{"compound": "amorphous InGaZnO4 generated with a cooling rate of 270 K/ps", "system": "O atom (bonded to 1 In, 2 Ga and 1 Zn; 2.67 Å from the defect) at an O vacancy (charge +2; the missing O was bonded to 2 In, 1 Ga and 1 Zn; nearest metals In at 2.3 Å, Zn at 2.5 Å, In at 3.0 Å, Ga at 3.3 Å and Ga at 3.4 Å)", "method": "r2SCAN", "remark": "not checked against measurements; a learned potential made the glass; includes a lasting rearrangement of the glass; without the cell's charged background, about 0.2 eV higher per unit of positive charge; with the core hole its sign may differ", "initial-state O 1s core-level binding energy shift relative to the O average in the defect-free film [eV]": 1.00, "O 1s BE shift (initial state only, same atom, defective minus pristine) [eV]": 0.40}